First-principles data

formula & space group & case & functional & remark & result & lab value \\
\hline
In$_{4}$B$_{3}$P$_{7}$ & Imm2 & - & r²SCAN & - & maximum first-shell bond length around phosphorus 2.129 angstrom & - \\
Sc4Pt3Zn & P4/mmm & +1.6% biaxial strain in the (001) plane & r²SCAN & - & unit cell dimension a 3.388 angstrom; unit-cell edge length c 12.66 angstrom; calculated density 9.488 g/cc; mean nearest-neighbor separation 2.862 angstrom; shortest Sc–neighbor distance in the first coordination shell 2.853 angstrom; maximum first-shell bond length around scandium 3.388 angstrom & - \\
Cu$_{2}$CoAl$_{4}$ & P4/mmm & - & GGA-PBEsol & - & D(E) averaged from about 0.2 eV below to about 0.2 eV above E$_{F}$ 0.413 states/eV per atom; modulus of rigidity (Hill average) 69.14 GPa; Hill-averaged Young's modulus 176.5 GPa; elastic constant C$_{11}$ 244.0 GPa; elastic constant C$_{12}$ 43.13 GPa; elastic constant C$_{13}$ 101.3 GPa & - \\
Sc$_{3}$Cu$_{2}$Li & P4/mmm & - & PET-OMAD-S (machine-learned potential) & - & modulus of rigidity (Hill average) 29.17 GPa; Hill-averaged Young's modulus 74.18 GPa; elastic constant C$_{11}$ 95.28 GPa; elastic constant C$_{12}$ 51.56 GPa; elastic constant C$_{13}$ 40.58 GPa; elastic constant C$_{33}$ 56.39 GPa & - \\
Sc$_{2}$AuIn$_{3}$ & P3m1 & - & OFR2 & - & D(E) averaged from about 0.2 eV below to about 0.2 eV above E$_{F}$ 0.237 states/eV per atom & - \\
Y6As2Sb3Bi & C2/m & -1.5% biaxial strain in the (001) plane, other dimensions held & r²SCAN & - & calculated band gap E$_{g}$ 0.00 eV & - \\
Sn3Si2GeN8 & Cm & - & GGA-PBEsol & - & reciprocal of the direction-averaged inverse hole effective mass 0.691 mₑ & - \\
rhombohedral Al4C3 & R-3m & +1.12% shear strain between [0001] and [11-20] & HSE & - & calculated band gap E$_{g}$ 2.15 eV & unstrained Al4C3 (R-3m): band gap = 3.0 eV (approximate value) \\
Zr$_{2}$PdAg$_{3}$Al$_{2}$ & P3m1 & - & MACE-MPA-0 (machine-learned potential) & without LO-TO splitting & highest-frequency Γ mode without LO–TO splitting 285 cm⁻¹ & - \\
Hg$_{2}$GeSe$_{4}$ & I$\bar{4}$2m & - & GW (G0W0@r²SCAN) & - & photon energy at which the absorption coefficient reaches 10 μm⁻¹ 2.474 eV; reflectance R at λ = 589 nm 27.20 %; refractive index at a wavelength of 589 nm 3.154; absorption index k at 589 nm 0.274; refractive index at a wavelength of 193 nm 2.000; absorption index k at 193 nm 1.637 & - \\
In$_{2}$AlAsSb$_{2}$ & F222 & uniaxially strained by +3% along [001], zero transverse strain & r²SCAN & - & calculated band gap E$_{g}$ 0.00 eV & - \\
Ta$_{6}$TiRu & I4/mmm & - & GGA-PBEsol & - & cell volume per atom 16.7 Å³ per atom & - \\